Computed values

isolated slab with 6 metal-atom layers built from bulk P21/c Hf₀.₅Zr₀.₅O₂ in the (100) orientation, Hf and Zr planes interleaved one by one, +1.5% applied biaxial strain, both faces bare
functional: r2SCAN+rVV10
remark: not checked against measurements
spacing between cation layers 1 and 2 (counted from the surface, mean of both faces): 2.165 Å
spacing between cation layers 2 and 3 (counted from the surface, mean of both faces): 2.772 Å
spacing between cation layers 3 and 4 (counted from the surface, mean of both faces): 2.208 Å

monoclinic (P21/c) Hf0.5Zr0.5O2 with Al on 6.25% of the cation sites, Sc on 6.25% of the cation sites and compensating vacancies on 3.12% of the O sites, stress-free, one quasi-random Hf14Zr14Al2Sc2O62 cell
functional: r²SCAN
remark: not checked against measurements
mean optical permittivity: 4.57

amorphous SiO₂ with 4.1 OH groups per square nanometer, reaction O-H* + SiMe3Cl → O-SiMe3* + HCl (first ligand exchange), 1.45 nm² supercell
functional: ωB97M-V//r2SCAN+rVV10
remark: not checked against measurements; one patch of a glass that a learned potential made; the reference surface relaxed to a lower form
adsorption energy before reaction (negative if bound): -0.84 eV
reaction energy (from the separated reactants to the separated products): -0.28 eV
reaction energy (from the separated reactants to the separated products, at the best site found): -0.35 eV
reaction energy (from the separated reactants to the adsorbed products, before desorption): -0.56 eV
desorption energy of the gaseous product: 0.28 eV

gaseous Ti(MeCp)Cl3, name: trichloro(methylcyclopentadienyl)titanium
functional: ωB97M-V//ωB97X-D3(BJ)
change in the cation's energy on relaxing from the neutral's geometry: -0.40 eV
change in the anion's energy on relaxing from the neutral's geometry: -0.48 eV

WSi2 in I4/mmm, Ru migration by the vacancy mechanism, on W's site, paired with a vacancy of W
functional: PBEsol on r2SCAN geometries
remark: the same calculation in r2SCAN missed its lab check; may not be converged with the cell's size; an upper bound
activation energy of diffusion at a fixed vacancy concentration: 6.57 eV

formation of [Ru(C₂O₄)(H₂O)₄]⁺ from [Ru(H₂O)₆]³⁺ and C₂O₄²⁻ in aqueous solution with release of 2 H₂O, ligand, in any protonation state: oxalate
functional: ωB97M-V/C-PCM//B3LYP-D4 with no outer waters
remark: the same calculation in ωB97M-V/SMD missed its lab check
log10 of the binding constant at 25 °C: 40.3

gaseous SnHMe3⁺, doublet, cation of: hydridotrimethyltin
functional: ωB97X-D3(BJ)
Sn-H distance (center to ligand): 1.694 Å
shortest Sn-C distance (center to ligand): 2.100 Å
longest Sn-C distance (center to ligand): 2.519 Å
smallest C-Sn-C angle: 97 degrees
largest C-Sn-C angle: 121 degrees
smallest C-Sn-H angle: 94 degrees

otherwise clean Si(001)-2×1, reaction SiH2Cl* → SiH2* + Cl* (decomposition of an adsorbed fragment; the group's Cl moves to a surface Si atom that is three or more bonds from its site, and its Si atom bonds to a surface Si atom that is two bonds from its site) at the two atoms of one dimer (Ge-SiH2Cl and Ge-Cl), 2.36 nm² cell
functional: rev-vdW-DF2//r2SCAN+rVV10
remark: r2SCAN+rVV10 missed its lab check on barriers; a state with two lone dangling bonds may have a lower, spin-polarized form
activation barrier: 0.54 eV
reverse barrier: 0.93 eV

extra zinc atom in organosilicate glass (SiCOH) in which every Si bears one methyl group, in the 0 charge state, mean over the most stable site of each cell
functional: PBEsol on r2SCAN geometries
remark: not checked against measurements; the glass is a bond-switching model
solution energy (against bulk Zn): 1.51 eV
solution energy (against a free Zn atom): -0.07 eV

gaseous CI2, name: diiodomethylene
functional: ωB97M-V//ωB97X-D3(BJ)
vertical ionization energy: 8.78 eV
adiabatic ionization energy: 8.18 eV

gaseous Ni(CO)3(CNMe), name: tricarbonyl(methyl isocyanide)nickel
functional: PBE0-D3(BJ)//ωB97X-D3(BJ)
remark: not checked against measurements; the double hybrid and the other functionals disagree; the ion is at best metastable; a dipole-bound anion wouldn't show in this basis
adiabatic electron affinity: 0.10 eV

amorphous oxide with a metal composition of In:Ga:Zn = 5:1:6, O atom (bonded to 2 In and 2 Zn; 3.77 Å from the defect) at interstitial H (charge -1; as a hydroxyl; nearest metals In at 2.5 Å, In at 2.6 Å, Zn at 2.6 Å, Zn at 2.7 Å and In at 2.9 Å)
functional: r²SCAN
remark: such values missed their lab check; a learned potential made the glass; it may ionize in a larger cell; metals trap two of the electrons, and in HSE06 such forms are almost never as stable as charge +1; includes a lasting rearrangement of the glass
quadrupole coupling C_Q of ¹⁷O: 3.14 MHz
field-gradient asymmetry η: 0.71